Computed values

formula  case  method  remark  net reaction energy per atom removed [eV]
pristine α-Al2O3(0001)  reaction Al* + 3 Hacac(g) → Al vacancy holding 3 H + Al(acac)3(g) at a top Al atom (originally bonded to 3 O), A = 1.37 nm² per surface cell  r²SCAN+rVV10  this method missed its lab check on which materials etch  -3.23
chlorinated monoclinic HfO2(-111), with 9.2 Cl per nm²  reaction Hf* + 4 Cl* + 3 HCOOH(g) → Hf vacancy + HfCl(HCOO)3(g) + 3 HCl(g) at a top Hf atom (originally bonded to 4 O and 3 Cl), 1.31 nm² cell  rev-vdW-DF2//r²SCAN+rVV10  r2SCAN+rVV10 missed its lab check on which materials etch; includes the strain of a crowded layer; may include a rearrangement of the surface  0.83
ScF3(100) at its sixfold site  reaction Sc* + 3 F* + Sn(acac)2(g) → Sc vacancy + ScF2(acac)(g) + SnF(acac)(g) at a top Sc atom (originally bonded to 6 F), 1.62 nm² cell  rev-vdW-DF2//r²SCAN+rVV10  r2SCAN+rVV10 missed its lab check on which materials etch; includes a rearrangement of the surface; the vacancy's form may be peculiar to r2SCAN+rVV10  3.27
β-phase ZrF4(-111)  reaction Zr* + 4 F* + HCOOH(g) → Zr vacancy + ZrF3(HCOO)(g) + HF(g) at a top Zr atom (originally bonded to 6 F), A = 1.80 nm² per surface cell  r²SCAN+rVV10  this method missed its lab check on which materials etch  2.96